| Compound | System | Theory | Minimum Si-W distance from the solute [angstrom] | Bader partial charge of the Si impurity atom [e] | V_Vor(Si solute) [Å³] |
|---|---|---|---|---|---|
| bcc W Σ13 (431)[-111] symmetric tilt grain boundary containing Si | most energetically favourable site, 1 impurity atom per 1.02 nm² | r2SCAN | 2.50 | -0.58 | 15.5 |